Computed values

Hf3Zr2SSe9 (P3m1, no. 156) | rev-vdW-DF2 | atomic volume 24.7 Å3/atom
1T-Sc2CCl2 | mBEEF (remark: doubtful: it includes the strain energy of another functional's geometry) | formation energy per atom -1.78 eV atom⁻¹
Sn2HfGeO6 (R3, no. 146) | rev-vdW-DF2 | conduction-band effective mass 0.93 m_e
strontium lead hafnium oxide (SrPbHf2O6) (Imm2, no. 44), (100) plane strained biaxially by +1.5%, remaining dimensions unchanged | r2SCAN meta-GGA | 50th-percentile optical transition energy 7.407 eV | E_strained − E_unstrained 7.331 meV atom⁻¹ | direction-averaged in-plane stress σip (positive for tension) 5.668 GPa
VMnIrRh intermetallic (Pmmm, no. 47), +1.5% equibiaxial strain in (001) | GGA-PBEsol (remark: doubtful) | density of electronic states g(E) within roughly 0.2 eV on either side of the Fermi level 0.870 states/eV per atom | mean Fermi speed 4.068 10⁵ m/s | spin polarisation of the electronic states near the Fermi level -30.25 % | maximum site-projected spin moment 2.191 μB | magnetocrystalline anisotropy energy (positive for an easy axis) -0.266 meV atom⁻¹ | magneto-crystalline anisotropy energy (MAE) per volume (positive values favour an easy axis) -3.245 MJ/m³
MoRuIrO6 (P-3m1), at 2 GPa | GGA-PBEsol | net magnetization 0.20 μB per atom
Ba2Ir2Al7Sn intermetallic (P2/m, no. 10) | MACE-MPA-0 (machine-learned potential) | lowest optical phonon frequency at Γ (imaginary shown as negative) 42.48 1/cm
Hf2Pt3Cu3 (Pmmm), at 4.5 GPa | r2SCAN meta-GGA | atomic volume 14.9 Å3/atom
SrSnZr2O6 (R3), at 16 GPa | HSE06 hybrid DFT | dilatation ΔV/V -20.74 %
Cu3Au-type TiIr3, P = 6 GPa | WC | calculated bandgap energy 0.00 eV
Pt2MoS4Se2 (P-6m2, no. 187) | HSE06 hybrid DFT | calculated bandgap energy 0.00 eV
Fe8Pt6CoPd intermetallic (P-1, no. 2), P = 15 GPa | HSE06 hybrid DFT | net magnetization 1.94 μB per atom
rhombohedral S (R-3), +1.5% biaxial strain in the (0001) plane | rev-vdW-DF2 | conduction-band effective mass 0.78 m_e
lutetium chromium carbide (LuCr4C4) (I4/m, no. 87) | r2SCAN meta-GGA | atomic volume 10.6 Å3/atom
CaSn2 intermetallic (R-3m, no. 166) | WC | density of electronic states g(E) within roughly 0.2 eV on either side of the Fermi level 0.215 states/eV per atom | mean Fermi speed 4.747 10⁵ m/s
Zn6STe5 (P3m1), +3% biaxial strain in the (10-10) plane | HSE06 hybrid DFT | calculated bandgap energy 1.18 eV